DFT results

VW3S7Se (P3m1, trigonal) by DFT-LDA (remark: doubtful: the smearing may have much effect on the result) → magnetization M 0.00 Bohr magnetons per atom
SnSi11 (P3m1, trigonal) by GFN1-xTB (tight binding) → mean atomic volume 22.7 Å³ per atom
ordered Sn0.25Ge0.125Si0.625 (Pm, monoclinic) by DFT (PBE) → formation energy 0.09 eV/atom
manganese aluminum (P4/mmm, tetragonal) by DFT-LDA → mean atomic volume 12.3 Å³ per atom
ordered SnSe0.5S0.5, free-standing 2D crystal by DFT-LDA → formation energy -0.36 eV/atom
TaAl (P4/mmm, tetragonal) by r2SCAN meta-GGA → mean atomic volume 16.6 Å³ per atom
Ge2CO6 (C222, orthorhombic) by DFT (PBEsol) → theoretical density 3.574 g/cm3, mean nearest-neighbor separation 1.541 Å, a 5.030 Å, length of lattice vector b 8.519 Å, lattice constant c 5.493 Å, ⟨d_NN⟩ (C site, 4-fold coordination) 1.382 Å
Nb2VN3 (P-6m2, hexagonal), at 4 GPa by PET-OMAD-S (machine-learned potential) → mean atomic volume 9.8 Å³ per atom
YTaReZn (F-43m) by MACE-MPA-0 (machine-learned potential) → longitudinal sound speed in the polycrystalline material 4.075 km/s, transverse sound velocity v_t of the polycrystalline aggregate 1.858 km/s, Debye characteristic temperature from elastic data 238.8 K
chromium tantalate (I41md, tetragonal), spins alternating (001) planes by DFT (PBE) → magnetization M 0.00 Bohr magnetons per atom
KCuInS3 (Imm2) by PET-MAD-S 1.6 (machine-learned potential) → lowest zone-center optical phonon frequency (negative if imaginary) -191.5 cm^-1
MnCo3PbSn3 (R3, rhombohedral) by MACE-MPA-0 (machine-learned potential) → mean atomic volume 17.1 Å³ per atom